First-principles data

an isolated pair of neutral Ne and Tl atoms, lowest electronic state found
functional: scalar-relativistic r²SCAN
energy of the next electron configuration found above the lowest (0.3 Å apart): 0.26 eV
energy of the next electron configuration found above the lowest (0.35 Å apart): 0.49 eV
energy of the next electron configuration found above the lowest (0.6 Å apart): 0.95 eV
energy of the next electron configuration found above the lowest (0.7 Å apart): 0.57 eV
energy of the next electron configuration found above the lowest (0.8 Å apart): 0.37 eV
energy of the next electron configuration found above the lowest (0.9 Å apart): 0.16 eV

single gas-phase pair of neutral Mg and Bi atoms, lowest-energy electronic state found
functional: scalar-relativistic r²SCAN
energy of the next electron configuration found above the lowest (1.3 Å apart): 0.21 eV
energy of the next electron configuration found above the lowest (1.4 Å apart): 0.04 eV
energy of the next electron configuration found above the lowest (1.5 Å apart): 0.15 eV
energy of the next electron configuration found above the lowest (1.6 Å apart): 0.37 eV
energy of the next electron configuration found above the lowest (1.8 Å apart): 0.87 eV
energy of the next electron configuration found above the lowest (2.2 Å apart): 0.60 eV

single gas-phase pair of neutral Si and Cs atoms, lowest-energy electronic state found
functional: scalar-relativistic r²SCAN
energy of the next electron configuration found above the lowest (2.6 Å apart): 0.60 eV